Compound & Space group & Case & Functional & Remark & Result \\
\hline
cubic strontium titanium trioxide (SrTiO3) & No. 221 & cubic perovskite structure, in shear on (110) along [1-10], other stresses relaxed & r²SCAN & in r2SCAN the structure is unstable, or nearly so, even before it's strained; on a k-mesh that may miss the band edges & calculated band-gap energy under 38.5% shear deformation 1.53 eV \\
elemental silicon (Si) & No. 227 & ordered B-for-Si substitution (1 per 8 Si sites), neutral Si7B cell of symmetry P-43m, in shear on (111) along [11-2], other stresses relaxed & HSE06 on r²SCAN geometries & on a coarse k-mesh that may miss the band edges & energy gap E_g at the strain where the r2SCAN stress is largest (top of the filled states to bottom of the empty states, vanishing if the solute adds free electrons or holes) 0.00 eV \\